formula	symmetry	functional	result
AlGa3Cu4Se8	P1	r²SCAN	mean Bader basin volume V_Bader of Cu 15.2 Å^3; mean Bader basin volume V_Bader of Ga 14.7 Å^3; mean Bader basin volume V_Bader of Al 6.5 Å^3; mean Bader basin volume V_Bader of Se 29.6 Å^3
C6H4N3Cl	P-1	r²SCAN+rVV10	n(Cl 3p) per atom summed over filled states 5.0; normalized first moment of the occupied Cl 3p projected density of states about the VBM -3.93 eV